Calculated properties

HSE predicts that Zr2SiGeO8 (I-4m2) (remark: doubtful: it includes the strain energy of another functional's geometry) has a ZrSiO4–ZrGeO4 mixing energy (I41/amd endmembers as reference) of 5.627 meV per atom.